| Formula | Space group | Theory | Phonon energy below which half of the resistivity at 77 K lies [meV] |
|---|---|---|---|
| Cu₃Sc₂Y₃ | Immm | r2SCAN | 10 |
| Zr₄CO | Pnc2 | r2SCAN | 17 |
| SnIn₂CuBa | I4mm | PBEsol+SOC | 9.0 |
| Pd₂Zr | I4/mmm | r2SCAN | 10 |
| ScAu2Al | Fm-3m | r2SCAN | 3.5 |
| Sn₂Ti₆As | P6̄2m | r2SCAN | 13 |
| Pd₅YAs | P4/mmm | r2SCAN | 12 |
| AlGaZnHf | Pmmm | PBEsol+SOC | 15 |
| NiMg₂La | Cmcm | r2SCAN | 8.6 |
| AlZr₄C₂ | Cmcm | r2SCAN | 17 |
| Pd₃Te₂ | Cmcm | r2SCAN | 8.3 |
| lithium superoxide (LiO₂) | Immm | r2SCAN | 17 |
| maslovite (PtBiTe) | - | PBEsol+SOC | 7.1 |
| PdNiP | P6̄2m | r2SCAN | 10 |
| B2 BeCu | - | r2SCAN | 18 |
| dinickel boride (Ni₂B) | I4/mcm | r2SCAN | 21 |
| trinickel silicide (Ni₃Si) | Pm3̄m | r2SCAN | 13 |
| Sc3Ru2Zn | P4/mmm | r2SCAN | 12 |
| AlCuPt₂ | P4/mmm | r2SCAN | 8.9 |
| Ni₂PrB₂C | I4/mmm | r2SCAN | 16 |
| PdMgSm | P6̄2m | r2SCAN | 9.4 |
| Pt₃NiLa₂Si₄ | P4̄m2 | PBEsol+SOC | 9.0 |
| AgMgY | P6̄2m | r2SCAN | 10 |
| La5AsTe4 | I4/mmm | r2SCAN | 9.6 |
| Sc8Te | P-62m | PBEsol+SOC | 13 |
| TlPt₅Si | P4/mmm | r2SCAN | 8.1 |
| Zr₈N₅ | P4̄m2 | r2SCAN | 18 |
| Nb3Ni2Si | Fd-3m | r2SCAN | 14 |
| Ti7TaC8 | Fm-3m | r2SCAN | 20 |
| Ag₂IrMg₂ | I4/mmm | r2SCAN | 9.4 |
| TlPdTb | P6̄2m | r2SCAN | 8.8 |
| RuYSi | Pnma | r2SCAN | 15 |